{"compound": "CrNb₆", "space_group": "C2/m", "method": "r²SCAN", "smallest first-neighbour distance of niobium [Å]": 2.687, "d_max from Nb to its first coordination shell [Å]": 3.383}
{"compound": "NbKS₃", "space_group": "Amm2", "system": "-2.4% strain applied along the [001] axis", "method": "GGA-PBEsol", "remark": "doubtful: the k-mesh, or the interpolation on it, may be too coarse", "smallest first-neighbour distance of niobium [Å]": 2.241}
{"compound": "Nb₄Li₄SO₇", "space_group": "Cm", "method": "r²SCAN", "smallest first-neighbour distance of niobium [Å]": 2.111, "d_max from Nb to its first coordination shell [Å]": 2.423}
{"compound": "fergusonite lanthanum niobate", "method": "HSE06", "smallest first-neighbour distance of niobium [Å]": 1.839, "d_max from Nb to its first coordination shell [Å]": 1.889}
{"compound": "Bi₂FeNb₆", "space_group": "P6̄2m", "system": "-4.5% isotropic strain within the (112̄0) plane", "method": "r²SCAN", "remark": "doubtful: the cells may differ in a second way, such as a distortion that only some of them made, so their differences needn't come from the stated change", "smallest first-neighbour distance of niobium [Å]": 2.442}
{"compound": "NbVO₄", "space_group": "P2₁/m", "method": "GGA-PBEsol", "smallest first-neighbour distance of niobium [Å]": 1.818, "d_max from Nb to its first coordination shell [Å]": 2.074}
{"compound": "ordered MoTa₀.₅Nb₀.₅As₃", "space_group": "Cm", "method": "r²SCAN", "smallest first-neighbour distance of niobium [Å]": 2.579, "d_max from Nb to its first coordination shell [Å]": 2.653}
{"compound": "PtNb2Se6", "space_group": "C2/m", "method": "r2SCAN+D3(BJ)", "smallest first-neighbour distance of niobium [Å]": 2.602, "d_max from Nb to its first coordination shell [Å]": 2.741}
{"compound": "NbTl₂O₃F", "space_group": "I4mm", "system": "-1.5% strain applied along the [100] axis", "method": "r²SCAN", "remark": "doubtful", "smallest first-neighbour distance of niobium [Å]": 1.823}
{"compound": "V₇NbB₈", "space_group": "C2", "method": "r²SCAN", "smallest first-neighbour distance of niobium [Å]": 2.279, "d_max from Nb to its first coordination shell [Å]": 2.388}